Simulation summary

| Crystal | Space group | Case | Functional | Remark | Transverse orbital magnetoresistance ratio averaged over three axes for field times mean free path of 100 T nm [%] | Transverse orbital magnetoresistance ratio averaged over three axes for field times mean free path of 1000 T nm [%] | Orbital LMR at B × MFP = 100 T nm (mean of three axes) [%] | Orbital LMR at B × MFP = 1000 T nm (mean of three axes) [%] |
|---|---|---|---|---|---|---|---|---|
| orthorhombic CsHg2 | Imma | r2SCAN structure, axes a < b < c | HSE06 + Boltzmann transport with a constant mean free path | not checked against measurements | 2.5 | 51 | 1.5 | 26 |
| MgRh6P4 | P-6m2 | r2SCAN structure | r2SCAN + SOC + Boltzmann transport with a constant mean free path | not checked against measurements | 3.0 | 78 | 1.8 | 25 |
| RuAl6 | Cmcm | r2SCAN structure, axes b < a < c | r2SCAN + Boltzmann transport with a constant mean free path | not checked against measurements | 3.7 | 110 | 1.9 | 22 |
| hexagonal BaMo3Se3 | P63/m | r2SCAN structure | r2SCAN + Boltzmann transport with a constant mean free path | not checked against measurements | 2.1 | 59 | 0.93 | 22 |
| rhombohedral Hf2Be17 | R-3m | r2SCAN structure | r2SCAN + Boltzmann transport with a constant mean free path | not checked against measurements | 3.2 | 64 | 1.8 | 29 |
| costibite CoSbS | - | r2SCAN structure, axes a < b < c | PBEsol + Boltzmann transport with a constant mean free path | not checked against measurements; it has a gap, or nearly one, in some functional, so may be no metal | 1.1 | 65 | 0.12 | 4.4 |
| CaZn11 | I41/amd | r2SCAN structure | PBEsol + Boltzmann transport with a constant mean free path | not checked against measurements | 3.5 | 60 | 1.7 | 19 |
| monoclinic OsGe2 | C2/m | r2SCAN structure, axes b < c < a | r2SCAN + Boltzmann transport with a constant mean free path | not checked against measurements; its Fermi surface is small, so slight doping could change this greatly; it has a gap, or nearly one, in some functional, so may be no metal | 2.8 | 120 | 0.83 | 18 |
| CrB-type SrGe | Cmcm | r2SCAN structure, axes c < a < b | PBEsol + Boltzmann transport with a constant mean free path | not checked against measurements | 1.2 | 47 | 0.39 | 7.0 |
| trigonal Li5In4 | P-3m1 | r2SCAN structure | r2SCAN + SOC + Boltzmann transport with a constant mean free path | not checked against measurements | 1.4 | 33 | 0.72 | 26 |
| Ru2NbAl | Fm-3m | r2SCAN structure | PBEsol + Boltzmann transport with a constant mean free path | not checked against measurements; it has a gap, or nearly one, in some functional, so may be no metal | 7.2 | 200 | 2.3 | 22 |
| Nb2SnC MAX phase | - | r2SCAN structure | r2SCAN + Boltzmann transport with a constant mean free path | not checked against measurements | 0.67 | 24 | 0.23 | 6.8 |
| tetragonal Ni12P5 | - | r2SCAN structure | HSE06 + Boltzmann transport with a constant mean free path | not checked against measurements | 2.6 | 64 | 1.0 | 17 |
| SrSi2 | P4332 | r2SCAN structure | r2SCAN + SOC + Boltzmann transport with a constant mean free path | not checked against measurements; its Fermi surface is small, so slight doping could change this greatly; it has a gap, or nearly one, in some functional, so may be no metal | 5.5 | 190 | 0.72 | 6.0 |
| rock-salt LaSb | Fm-3m | r2SCAN structure | LAK + Boltzmann transport with a constant mean free path | not checked against measurements; without dispersion, so weakly bound layers or chains may lie too far apart; its Fermi surface is small, so slight doping could change this greatly | 8.4 | 270 | 0.86 | 3.5 |
| hexagonal Zr5AgPb3 | P63/mcm | r2SCAN structure | LAK + Boltzmann transport with a constant mean free path | not checked against measurements | 4.5 | 88 | 2.4 | 33 |
| orthorhombic Ba2Cd3Bi4 | Cmce | r2SCAN structure, axes a < c < b | LAK + Boltzmann transport with a constant mean free path | not checked against measurements; without dispersion, so weakly bound layers or chains may lie too far apart | 3.7 | 93 | 2.1 | 35 |
| orthorhombic CuS | Cmcm | r2SCAN structure, axes a < b < c | r2SCAN + Boltzmann transport with a constant mean free path | not checked against measurements | 0.78 | 28 | 0.55 | 6.1 |
| tetragonal Ca5Pt3 | I4/mcm | r2SCAN structure | LAK + Boltzmann transport with a constant mean free path | not checked against measurements | 2.9 | 85 | 1.3 | 26 |
| tetragonal MgHg2 | I4/mmm | r2SCAN structure | HSE06 + Boltzmann transport with a constant mean free path | not checked against measurements | 1.9 | 43 | 1.1 | 18 |
| cubic Ba4Bi3 | I-43d | r2SCAN structure | LAK + Boltzmann transport with a constant mean free path | not checked against measurements; without dispersion, so weakly bound layers or chains may lie too far apart | 1.4 | 27 | 0.73 | 7.8 |
| NbS3-HP | P21/m | r2SCAN structure, axes b < a < c | r2SCAN + SOC + Boltzmann transport with a constant mean free path | not checked against measurements; without dispersion, so weakly bound layers or chains may lie too far apart | 2.3 | 150 | 1.2 | 36 |
| hexagonal Na2AuSn3 | P63/mmc | r2SCAN structure | r2SCAN + Boltzmann transport with a constant mean free path | not checked against measurements | 7.3 | 150 | 3.9 | 43 |
| ZrB12 | Fm-3m | r2SCAN structure | r2SCAN + Boltzmann transport with a constant mean free path | not checked against measurements | 0.27 | 12 | 0.13 | 5.4 |